First-principles data

a (010)-oriented anticotunnite rubidium sulfide surface (film thickness 10.1 Å) was studied in SCAN, where its ionization energy equals 2.96 eV.